Calculated properties

| formula | symmetry | system | functional | substitution energy [eV] |
|---|---|---|---|---|
| TiCu2Sb | P4/mmm | As substituting for Sb, 1 in 8 | PET-OMAD-S (machine-learned potential) | -0.38 |
| Heusler LiNi₂Ge | Fm3̄m | substitutional Co on the Ni site (Co_Ni), 1 out of 16 | r2SCAN+rVV10 | 0.53 |
| tetragonal YNbO₄ | I4₁/a | substitutional Mn on the Nb site (Mn_Nb), 1 out of 10 | r2SCAN+rVV10 | 5.16 |
| ordered GaSe₀.₂₅S₀.₇₅ | C2/m | substitutional In on the Ga site (In_Ga) (site 4 of 4), 1 out of 24 | r2SCAN+rVV10 | 0.26 |